Calculated properties

NdCuCl4 in I41/a, (101) surface by r²SCAN+rVV10 => surface energy γ 0.32 J m-2
CdBeS2 in No. 122, (102) surface plane by r²SCAN+rVV10 => surface energy γ 0.67 J m-2
Sc3ON2 in No. 71, (001) surface plane by r²SCAN => surface energy γ 1.39 J m-2
CaTb2Al2GeTe8 in No. 11, (100) surface plane by r²SCAN+rVV10 => surface energy γ 0.37 J m-2
SrVTeO6 in No. 149, (11-21) surface plane by r²SCAN => surface energy γ 0.58 J m-2
CdZn2Sn3N6 in No. 157, (11-21) surface plane by r²SCAN+rVV10 (remark: may be polar) => surface energy γ 1.48 J m-2
Ta4Co2C in No. 227, (100) surface plane by r²SCAN => surface energy γ 3.37 J m-2
Sc5Pd4Pt5ZnSn4 in R3m, (11-23) surface by r²SCAN => surface energy γ 1.31 J m-2
Na12BiNb3O16 in No. 160, (11-20) surface plane by r²SCAN => surface energy γ 0.96 J m-2
hafnium digermanide in No. 63, (131) surface plane by r²SCAN => surface energy γ 1.21 J m-2
magnesium monosulfide in No. 194, (10-13) surface plane by r²SCAN => surface energy γ 0.82 J m-2
Ni3PdSi4 in No. 11, (016) surface plane, ISPIN = 1 by r²SCAN => surface energy γ 1.66 J m-2
CaWN2 in P21/m, (111) surface by r²SCAN => surface energy γ 0.88 J m-2
NaBa2Y3Ag3Te9 in No. 63, (130) surface plane by r²SCAN => surface energy γ 0.38 J m-2
Ni7Pd in No. 225, (111) surface plane by r²SCAN => surface energy γ 1.93 J m-2
Nb4CoGa in No. 124, (332) surface plane, ISPIN = 1 by r²SCAN => surface energy γ 2.51 J m-2
Zr5Ge3O16 in C2, (021) surface by r²SCAN => surface energy γ 1.27 J m-2
Zr6Pd16Ga7 in No. 225, (100) surface plane by r²SCAN => surface energy γ 1.69 J m-2
LaFe9Si4 in No. 140, (110) surface plane by r²SCAN => surface energy γ 1.90 J m-2
CuAl2-type iron hemiboride, (321) surface plane by r²SCAN => surface energy γ 2.89 J m-2
cubic dicopper selenide in No. 225, (331) surface plane by r²SCAN => surface energy γ 0.04 J m-2
Pa3O in No. 71, (010) surface plane by r²SCAN => surface energy γ 1.48 J m-2
AuZnAl in No. 216, (211) surface plane by r²SCAN (remark: perhaps lowered by a distortion) => surface energy γ 0.97 J m-2
chalcopyrite silver aluminum ditelluride, (101) surface plane by r²SCAN => surface energy γ 0.33 J m-2